Computed values

When SiGe (F-43m) at a substitutional Al doping level of 3.7×10²⁰ cm⁻³ (Ge-site dopant fraction x = 1.56%) (ordered alloy, periodic array of neutral dopants, at the undoped r2SCAN lattice, no spin-orbit coupling) is calculated with TASK on r²SCAN geometries (remark: the same calculation in HSE06 missed its lab check), the optical effective mass of the valence-band holes is 0.280 m_e and the bare plasma frequency ωp is 1.34 eV.

When B-substituted 4H-SiC (P63mc, dopant concentration 3.8×10²⁰ cm⁻³, 0.781% of Si positions) (periodic array of neutral dopants, site beside 4 C (hexagonal), at the undoped r2SCAN lattice, site symmetry 3m, no spin-orbit coupling) is calculated with DFT (r2SCAN) (remark: the same calculation in HSE06 missed its lab check; another form is close in energy, and other methods may prefer it), the optical effective mass of the valence-band holes is 1.16 m_e and the bare plasma frequency ωp is 0.669 eV.

When 4H-SiC (P63mc) doped with gallium to 1.0×10²¹ cm⁻³ (2.08% of the silicon sites) (periodic array of neutral dopants, site beside 4 C (hexagonal), at the undoped r2SCAN lattice, site symmetry 3m, no spin-orbit coupling) is calculated with LAK on r²SCAN geometries (remark: the same calculation in HSE06 missed its lab check; another form is close in energy, and other methods may prefer it), the optical effective mass of the valence-band holes is 1.21 m_e and the bare plasma frequency ωp is 1.07 eV.

When 2H-WS2 (P63/mmc) with V on 4.17% of the W sites (7.7×10²⁰ cm⁻³) (bulk layered crystal, periodic array of neutral dopants, at the undoped r2SCAN+rVV10 lattice, no spin-orbit coupling) is calculated with HSE06 on r²SCAN+rVV10 geometries (remark: this method missed its lab check), the optical effective mass of the valence-band holes is 0.739 m_e and the bare plasma frequency ωp is 1.20 eV.

When boron-doped silicon (Fd-3m) with a substitutional dopant concentration of 3.9×10²⁰ cm⁻³ (0.781 at.%) (periodic array of neutral dopants, at the undoped r2SCAN lattice, no spin-orbit coupling) is calculated with DFT (r2SCAN) (remark: the same calculation in HSE06 missed its lab check), the optical effective mass of the valence-band holes is 0.345 m_e and the bare plasma frequency ωp is 1.24 eV.

When 2H-MoS2 (P63/mmc) with Ta on 4.17% of the Mo sites (7.7×10²⁰ cm⁻³) (bulk layered crystal, periodic array of neutral dopants, at the undoped r2SCAN+rVV10 lattice, no spin-orbit coupling) is calculated with LAK on r²SCAN+rVV10 geometries (remark: the same calculation in HSE06 missed its lab check), the optical effective mass of the valence-band holes is 0.894 m_e and the bare plasma frequency ωp is 1.09 eV.

We ran TASK on r²SCAN geometries on InP (F-43m) with Ge on 6.25% of the P sites (1.2×10²¹ cm⁻³) (periodic array of neutral dopants, at the undoped r2SCAN+rVV10 lattice, no spin-orbit coupling) (remark: the same calculation in HSE06 missed its lab check; the mass is rough, as the band is strongly mixed) and found that its optical effective mass of the valence-band holes is 0.505 m_e and its bare plasma frequency ωp is 1.83 eV.

We ran HSE06 on r²SCAN+rVV10 geometries on 2H-WSe2 (P63/mmc) with Ta on 12.5% of the W sites (2.0×10²¹ cm⁻³) (bulk layered crystal, periodic array of neutral dopants, at the undoped r2SCAN+rVV10 lattice, no spin-orbit coupling) (remark: this method missed its lab check; the sampled k-points may miss some valleys) and found that its optical effective mass of the valence-band holes is 0.797 m_e and its bare plasma frequency ωp is 1.87 eV.

When Si3Ge (P-4m2) with B on 6.25% of the Ge sites (7.5×10²⁰ cm⁻³) (ordered alloy, periodic array of neutral dopants, at the undoped r2SCAN lattice, no spin-orbit coupling) is calculated with LAK on r²SCAN geometries (remark: the same calculation in HSE06 missed its lab check), the optical effective mass of the valence-band holes is 0.362 m_e and the bare plasma frequency ωp is 1.69 eV.

When SiGe (F-43m) with Tl on 6.25% of the Ge sites (1.5×10²¹ cm⁻³) (ordered alloy, periodic array of neutral dopants, at the undoped r2SCAN lattice, no spin-orbit coupling) is calculated with HSE06 on r²SCAN geometries (remark: this method missed its lab check; the mass is rough, as the band is strongly mixed), the optical effective mass of the valence-band holes is 0.346 m_e and the bare plasma frequency ωp is 2.42 eV.

When Si3Ge (space group P-4m2) in which In replaces 2.08% of the Si atoms (7.5×10²⁰ cm⁻³) (ordered alloy, periodic array of neutral dopants, site beside 2 Si and 2 Ge, at the undoped r2SCAN lattice, site symmetry mm2, no spin-orbit coupling) is calculated with LAK on r²SCAN geometries (remark: the same calculation in HSE06 missed its lab check; another form is close in energy, and other methods may prefer it; the mass is rough, as the band is strongly mixed), the optical effective mass of the valence-band holes is 0.382 m_e and the bare plasma frequency ωp is 1.65 eV.

When SiGe (F-43m) at a substitutional In doping level of 7.3×10²⁰ cm⁻³ (Si-site dopant fraction x = 3.12%) (ordered alloy, periodic array of neutral dopants, at the undoped r2SCAN lattice, no spin-orbit coupling) is calculated with HSE06 on r²SCAN geometries (remark: this method missed its lab check), the optical effective mass of the valence-band holes is 0.329 m_e and the bare plasma frequency ωp is 1.75 eV.